Calculated properties

Compound  Space group  Functional  Result
triclinic K$_{3}$NpMo$_{2}$O$_{10}$  P$\bar{1}$, No. 2  r2SCAN  electron density of states mass 19 m_e; effective density of conduction states at 300 K 2.1e+21 per cm³; distance to the next conduction band of its spin 0.04 eV; hole density of states mass 23 m_e; effective density of valence states at 300 K 2.7e+21 per cm³; distance to the next valence band of its spin 0.04 eV
LiLa2HO3  Immm  r2SCAN  electron density of states mass 1.2 m_e; effective density of conduction states at 300 K 3.4e+19 per cm³; distance to the next conduction band 1.01 eV; hole mass 1.0 m_e; hole density of states mass 2.6 m_e; effective density of valence states at 300 K 1.1e+20 per cm³
lithium tungstate(IV)  -  r2SCAN  electron density of states mass 15 m_e; effective density of conduction states at 300 K 1.4e+21 per cm³; distance to the next conduction band 0.16 eV; hole mass 3.6 m_e; hole density of states mass 6.5 m_e; effective density of valence states at 300 K 4.2e+20 per cm³
orthorhombic ZnTeO$_{3}$ (zinc tellurite)  Pnma, No. 62  r2SCAN  electron density of states mass 2.5 m_e; effective density of conduction states at 300 K 9.9e+19 per cm³; distance to the next conduction band 0.00 eV; hole mass 1.3 m_e; hole density of states mass 1.5 m_e; effective density of valence states at 300 K 4.6e+19 per cm³
tetragonal BaSr$_{3}$Sb$_{2}$O  I4mm, No. 107  r2SCAN+rVV10  electron density of states mass 0.30 m_e; effective density of conduction states at 300 K 4.2e+18 per cm³; distance to the next conduction band 0.74 eV; hole mass 0.37 m_e; hole density of states mass 1.3 m_e; effective density of valence states at 300 K 3.6e+19 per cm³
rhombohedral RbSmO$_{2}$  R$\bar{3}$m, No. 166  r2SCAN  electron density of states mass 1.3 m_e; effective density of conduction states at 300 K 3.9e+19 per cm³; distance to the next conduction band 2.35 eV; hole mass 2.4 m_e; hole density of states mass 7.6 m_e; effective density of valence states at 300 K 5.3e+20 per cm³
trigonal BaCoO$_{2}$  P3$_{1}$21, No. 152  r2SCAN+U  electron density of states mass 0.61 m_e; effective density of conduction states at 300 K 1.2e+19 per cm³; distance to the next conduction band of its spin 0.45 eV; hole mass 6.2 m_e; hole density of states mass 4.7 m_e; effective density of valence states at 300 K 2.5e+20 per cm³
C14H12O10Pb2S2  P21/c  r2SCAN+rVV10  electron density of states mass 8.4 m_e; effective density of conduction states at 300 K 6.1e+20 per cm³; distance to the next conduction band 0.00 eV; hole mass 3.4 m_e; hole density of states mass 5.6 m_e; effective density of valence states at 300 K 3.3e+20 per cm³
rhombohedral EuPdF$_{6}$  R$\bar{3}$, No. 148  r2SCAN  electron density of states mass 12 m_e; effective density of conduction states at 300 K 1e+21 per cm³; distance to the next conduction band of its spin 0.31 eV; distance to the conduction bottom of the other spin 0.95 eV; hole mass 6.3 m_e; hole density of states mass 6.3 m_e
monoclinic Al1 B2 Mn2 O8 Y1  Pc  r2SCAN+U  electron density of states mass 0.52 m_e; effective density of conduction states at 300 K 9.4e+18 per cm³; distance to the next conduction band of its spin 0.46 eV; hole mass 15 m_e; hole density of states mass 9.2 m_e; effective density of valence states at 300 K 7e+20 per cm³
tetragonal Sr$_{3}$Zn$_{2}$O$_{4}$Cl$_{2}$  I4/mmm, No. 139  r2SCAN  electron density of states mass 0.65 m_e; effective density of conduction states at 300 K 1.3e+19 per cm³; distance to the next conduction band 1.91 eV; hole mass 0.74 m_e; hole density of states mass 1.9 m_e; effective density of valence states at 300 K 6.5e+19 per cm³
monoclinic K$_{2}$SrPuO$_{4}$  P2/m, No. 10  r2SCAN  electron density of states mass 5.3 m_e; effective density of conduction states at 300 K 3e+20 per cm³; distance to the next conduction band of its spin 0.02 eV; hole mass 20 m_e; hole density of states mass 12 m_e; effective density of valence states at 300 K 1.1e+21 per cm³
CsHgIrF6  P312  r2SCAN  electron density of states mass 1.2 m_e; effective density of conduction states at 300 K 3.5e+19 per cm³; distance to the next conduction band 2.15 eV; hole density of states mass 42 m_e; effective density of valence states at 300 K 6.9e+21 per cm³; distance to the next valence band 0.00 eV
trigonal AgCuNiF$_{6}$  P$\bar{3}$1c, No. 163  r2SCAN+U  electron density of states mass 9.8 m_e; effective density of conduction states at 300 K 7.7e+20 per cm³; distance to the next conduction band of its spin 0.11 eV; hole mass 5.3 m_e; hole density of states mass 13 m_e; effective density of valence states at 300 K 1.2e+21 per cm³
PbHg2ZnF8  P2/m  r2SCAN  electron density of states mass 1.8 m_e; effective density of conduction states at 300 K 6.1e+19 per cm³; distance to the next conduction band 1.21 eV; hole mass 4.2 m_e; hole density of states mass 7.5 m_e; effective density of valence states at 300 K 5.2e+20 per cm³
tetragonal SrMgCl$_{4}$  I4$_{1}$/a, No. 88  r2SCAN+rVV10  electron density of states mass 0.39 m_e; effective density of conduction states at 300 K 6.1e+18 per cm³; distance to the next conduction band 0.96 eV; hole mass 4.3 m_e; hole density of states mass 10 m_e; effective density of valence states at 300 K 8.3e+20 per cm³